First-principles data

## Na3VO4 (#121)
DFT-r2SCAN results
lattice constant a: 4.987 Å
lattice constant c: 9.469 Å

## (001) MnS2 surface (#227), 4.7 Å thick
DFT-PBEsol results
work function: 5.46 eV

## NiAs-type RhBi
DFT-PBE results
density of states within about 0.2 eV of the Fermi level: 0.658 states/eV per atom
mean Fermi velocity: 5.984 10⁵ m/s

## ScAlO3 (#155)
MACE-MPA-0 (machine-learned potential) results
elastic constant C44: 88.81 GPa

## Au3Ag3Sn2 (#38)
DFT-r2SCAN results
remark: doubtful
density of states within about 0.4 eV of the Fermi level: 0.287 states/eV per atom

## ordered YTa0.5Nb0.5O4 (#5), neutral vacancy on the Y sublattice (site 2 of 2), cell size N_atoms = 24
DFT-PBEsol results
remark: doubtful: the moment doesn't fit the electron count, so bands are partly filled on this k-mesh
net spin moment of the cell: 1.55 μB
largest spin moment on one atom: 0.197 μB

## Ta2O5 (Pmmn), (010) surface, 19.7 Å film
PET-OMAD-S (machine-learned potential) results
remark: doubtful
surface energy: 0.76 J/m2

## (11-20) ordered Cd0.5Zn0.5S0.5Se0.5 surface (#156), 8.1 Å thick
DFT-PBE results
ionization energy: 5.96 eV

## (101) CuO surface (#131), 7.6 Å thick
DFT-PBEsol results
surface energy: 0.76 J/m2

## Ga6N5P (#8)
DFT-PBEsol results
shear modulus (Hill average): 87.05 GPa
Young's modulus (Hill average): 220.6 GPa
Poisson's ratio (Hill average): 0.267
Vickers hardness (empirical estimate): 13.14 GPa

## LiHg3 (#194), substitutional Mg impurity at the Li site, +1.2% biaxial strain in the (0001) plane, 1/6 doping
DFT-PBEsol results
density of states within about 0.4 eV of the Fermi level: 0.283 states/eV per atom

## TaNb2HfC3 (#160), neutral vacancy on the C sublattice (next to 3 Hf and 3 Ta), cell size N_atoms = 28
DFT-PBE results
density of states within about 0.4 eV of the Fermi level: 0.449 states/eV per atom